Calculated properties

Within r2SCAN meta-GGA, the (010) face of orthorhombic La2RhCu2 (Cmcm) is found to have a work function of 2.48 eV.

Within r2SCAN meta-GGA, the (210) face of orthorhombic ZrRhSb (Pnma) is found to have a work function of 4.19 eV.

The (11-20) surface of Zr2Ru3OsSi2 (R3m) was studied in r2SCAN meta-GGA, where its work function equals 4.06 eV.

The (102) face of monoclinic CrMnSi2 (P2_1) was studied in r2SCAN+rVV10, where its work function equals 4.53 eV.